DFT results

Q: What does PBEsol give for a (111) surface slab of Al$_{3}$Ag (≈9-Å-thick layer)?
A: The E$_{vac}$ − E$_{F}$ is 4.12 eV.

Task: estimate the r2SCAN result for Au substituting for Ni in PdNi2 [I4/mmm] (1 in 18) (remark: doubtful: it includes the strain energy of another functional's geometry).
Answer: substitution energy E$_{sub}$ 0.23 eV

Q: What does PET-OMat-S (machine-learned potential) give for Ru replacing Ti in β-TiCl$_{3}$ [P6$_{3}$/mcm] (substituted fraction x = 1/6) (remark: doubtful: it includes the strain energy of another functional's geometry)?
A: The substitution energy E$_{sub}$ is 3.88 eV.

Q: What does GLLB-SC give for a nanosheet of SnMgO$_{2}$ [Aem2] (3-layer)?
A: The calculated E$_{gap}$ is 2.35 eV.

Q: What does HSEsol give for TaNbSe5 [P2/m]?
A: The calculated E$_{gap}$ is 0.47 eV.

Task: estimate the PBE result for a sheet of Bi4Te5S (remark: doubtful).
Answer: electron affinity (EA) 4.43 eV

Q: What does PBE give for a (11-20)-oriented surface of PtNiTe$_{2}$ [R3m] (t$_{film}$ = 5.8 Å)?
A: The E$_{vac}$ − E$_{F}$ is 4.72 eV.

Q: What does PBE0@PBE give for the (010) surface of Al4PAs3 [Cm] (9.9 Å film)?
A: The calculated E$_{g}$ (direct) is 3.208 eV.

Q: What does PBE give for Mn$_{4}$Cu [R-3m]?
A: The near-Fermi-level density of states (DOS, window half-width ≈ 0.2 eV) is 1.060 states/eV per atom.

Task: estimate the r2SCAN+D3(BJ) result for a sheet of BiSb3Se3Te3 [Cm] (1 layer).
Answer: electron affinity (EA) 4.52 eV

Task: estimate the PBEsol result for a (110)-oriented surface of MnCoAl$_{2}$ [P4/mmm] (t$_{film}$ = 5.9 Å).
Answer: mean nearest-neighbour (NN) spacing 2.437 Å, film thickness t from the outermost nuclear positions 4.166 Å and smallest interatomic separation 2.380 Å

Q: What does PW91 give for a (110)-oriented surface of zinc-blende Si$_{0.5}$Ge$_{0.5}$ (H-terminated 6.0 Å slab)?
A: The E$_{vac}$ − E$_{VBM}$ is 4.76 eV.

Task: estimate the PBE result for a (11-20)-oriented surface of In$_{2}$SbBi [R3m] (t$_{film}$ = 4.8 Å).
Answer: mean nearest-neighbour (NN) spacing 2.867 Å, film thickness t from the outermost nuclear positions 3.204 Å and smallest interatomic separation 2.836 Å

Task: estimate the PBE result for a neutral S antisite on the Pb site in galena (PbS) [Fm-3m] (calculated in a cell of 32 atoms).
Answer: calculated energy gap between occupied and unoccupied states 0.000 eV

Task: estimate the PBE result for FeAl$_{2}$F$_{9}$ [P-3m1].
Answer: ΔE$_{f}$ -3.06 eV/atom

Task: estimate the PBEsol result for Zr3CN [R-3].
Answer: cell length a 5.652 Å, c lattice constant 15.80 Å, theoretical density 6.834 g/cm^3, mean nearest-neighbour (NN) spacing 2.267 Å and smallest interatomic separation 2.265 Å

Task: estimate the LDA result for the (100) surface of CoNiB2 [Pmn21] (4.5 Å film) (remark: doubtful: it includes the strain energy of another functional's geometry).
Answer: surface energy 3.41 J m⁻²

Task: estimate the PET-OMat-S+D3(BJ) (machine-learned potential) result for the (010) surface of GaAlB2N4 [Cm] (5.7 Å film).
Answer: surface energy 1.55 J m⁻²

Task: estimate the r2SCAN result for a Rb-on-Cs substitution in hexagonal cesium tantalum telluride (CsTaTe3) [P6_3/mmc, hexagonal] (1 out of 6) (remark: doubtful: the cells may differ in a second way, such as a distortion that only some of them made, so their differences needn't come from the stated change).
Answer: cell length a 8.218 Å, c lattice constant 6.374 Å, average of the 12 shortest interatomic distances from the doping site 4.029 Å and change in average atomic volume -0.448 %

Task: estimate the PBE result for a neutral Pd monovacancy (4-fold site) in Pd$_{6}$Si$_{2}$Ge [P3] (calculated in a cell of 27 atoms).
Answer: near-Fermi-level density of states (DOS, window half-width ≈ 0.4 eV) 0.232 states/eV per atom

Task: estimate the PBE result for a substitutional As dopant in lonsdaleite-type Sn (dopant: As, 6.25%).
Answer: near-Fermi-level density of states (DOS, window half-width ≈ 0.4 eV) 0.224 states/eV per atom

Task: estimate the revTPSS result for Cd3MgZn2S4Se2 [P3m1].
Answer: calculated E$_{gap}$ 1.45 eV

Q: What does PBE give for a (100)-oriented surface of RbNiFeAs$_{2}$ [I-4m2] (t$_{film}$ = 5.7 Å) (remark: doubtful)?
A: The surface energy is 0.86 J m⁻².

Task: estimate the RPBE result for ordered Ge$_{0.5}$Si$_{2.5}$N$_{4}$ [I-4].
Answer: calculated widest gap in the density of states around E$_{F}$ 3.544 eV and calculated energy gap between occupied and unoccupied states 3.544 eV